DFT results

antiferroelectric NH4H2PO4; r2SCAN+rVV10; rigidity modulus: 5 GPa; elastic modulus (E): 15 GPa; vs lab value: NH4H2PO4 (I-42d): shear modulus = 11 GPa, Young's modulus = 29 GPa
trigonal Co1 H6 K2 Li1 (space group P-3m1); r2SCAN+rVV10; rigidity modulus: 14 GPa; elastic modulus (E): 35 GPa
cubic F3 N1 Zn3 (space group Pm-3m); r²SCAN; rigidity modulus: 60 GPa; elastic modulus (E): 159 GPa
PrNdTe2 (space group R-3m); r2SCAN+rVV10; rigidity modulus: 25 GPa; elastic modulus (E): 66 GPa